Calculated properties

formula; space group; case; method; remark; result
trigonal Pt₂Si; P31m; Fe incorporated on the Pt sublattice (Fe_Pt) (11-fold site), 1-in-18 replacement; rev-vdW-DF2; doubtful: it includes the strain energy of another functional's geometry; substitution energy 0.75 eV
monoclinic YLuO₄(010) slab; Cm; film 5.4 angstroms in thickness; DFT (r2SCAN); -; E_surf 1.59 J m⁻²
trigonal Al₈YCa₃; P3m1; -; rSCAN; -; density of electronic states g(E) within roughly 0.4 eV on either side of the Fermi level 0.492 states/eV per atom
FeCo5Ni2; I4/mmm; (100) surface, 8.7 Å film; hybrid DFT (HSE06); doubtful: the cells may be in different spin or electronic states, so their differences needn't come from the stated change; E_vac − EF 4.16 eV
tetragonal Fe₃Ti₂Sc; P4/mmm; -; DFT (r2SCAN); -; density of electronic states g(E) within roughly 0.2 eV on either side of the Fermi level 0.488 states/eV per atom
trigonal PtSrTeO₆(11-20) slab; P312; film 7.9 angstroms in thickness; HISS; -; ionization energy 7.48 eV
beta-ZrSi; -; Ga incorporated on the Si sublattice (Ga_Si), 1-in-12 replacement; vdW-DF2; doubtful: it includes the strain energy of another functional's geometry; substitution energy 0.17 eV
tetragonal Al₂AgTi; P4mm; neutral missing Al atom (v_Al) (next to 4 Ag and 8 Al), cell size N_atoms = 32; DFT (r2SCAN); -; "average outward displacement of the defect's nearest neighbors -0.051 Å; max. displacement of host atoms 0.089 Å"
V3Co; Pm-3n; Sb substituting for Co, 1 in 8; AM05; doubtful: it includes the strain energy of another functional's geometry; substitution energy 0.86 eV
AgGaO2; Pna21; Zn substituting for Ga, 1 in 8; DFT (PBEsol); doubtful; substitution energy 2.35 eV
rhombohedral SrBaTe₂; R3m; Sb incorporated on the Te sublattice (Sb_Te) (site 2 of 2), 1-in-14 replacement; DFT (PBEsol); doubtful: two programs disagree under PBEsol; maximum local spin moment 0.451 μB
orthorhombic TiHfSr₂Ba₂S₈; Amm2; -; M05; -; computed Eg 1.93 eV
monoclinic AuAg₂RbSe₂; C2/m; -; DFT (r2SCAN); -; me* 0.38 m0
tetragonal Cu₄La₂Ge₃As; P4mm; Bi incorporated on the Ge sublattice (Bi_Ge) (site 1 of 3), 1-in-9 replacement; DFT (PBEsol); -; density of electronic states g(E) within roughly 0.4 eV on either side of the Fermi level 0.315 states/eV per atom
BAl4PSb4; Cm; -; DFT (r2SCAN); -; computed Eg 0.00 eV
rhombohedral Al₃In₂N₅; R3m; neutral missing N atom (v_N) (site 4 of 5), 40-site supercell, all Δμ = 0 relative to the elemental phases; DFT-LDA; doubtful: it includes the strain energy of another functional's geometry; formation enthalpy 4.98 eV
tetragonal GaZn₇Ca₂; P-4m2; neutral missing Ca atom (v_Ca), cell size N_atoms = 30; hybrid DFT (HSE06); -; density of electronic states g(E) within roughly 0.4 eV on either side of the Fermi level 0.353 states/eV per atom
tetragonal VTiC(100) slab; I-4m2; film 6.2 angstroms in thickness; hybrid DFT (HSE06); -; density of electronic states g(E) within roughly 0.2 eV on either side of the Fermi level 0.383 states/eV per atom
monoclinic ZnHgBe₂TeSe₃; Cm; -; DFT (r2SCAN); -; ΔEf -0.54 eV/atom
orthorhombic Bi₂SnBa₂(001) slab; Immm; film 10.2 angstroms in thickness; hybrid DFT (HSE06); -; density of electronic states g(E) within roughly 0.2 eV on either side of the Fermi level 0.416 states/eV per atom
BaLaAuTe3; Cmcm; Mn substituting for Au, 1 in 6; DFT (r2SCAN); -; substitution energy 0.13 eV
monoclinic RhTa; P2/m; -; TM; doubtful: it includes the strain energy of another functional's geometry; ΔEf -0.43 eV/atom
rhombohedral Sn₆AuNi₃(11-20) slab; R-3m; film 4.3 angstroms in thickness; r2SCAN+rVV10; -; E_surf 1.01 J m⁻²
hexagonal GaFe₆Mn; P-6m2; neutral interstitial He (Heᵢ), cell size N_atoms = 24; DFT (r2SCAN); -; "density of electronic states g(E) within roughly 0.4 eV on either side of the Fermi level 0.718 states/eV per atom; spin polarization near the Fermi level -41.39 %; total magnetic moment per cell 54.07 μB; maximum local spin moment 3.437 μB"